DFT results

We ran DFT-r2SCAN on a (02-21)-oriented surface of rhombohedral Al2Sn3F12 (space group R3c, no. 161) (remark: perhaps lowered by a distortion) and found that its surface formation energy is 0.12 J/m^2.